First-principles data

Pd2Au6Al, thin (100)-oriented layer, ~14 Å thick, indexed on the ordered crystal's axes, outermost Au replaced by Ag by GGA-PBEsol => work function 4.61 eV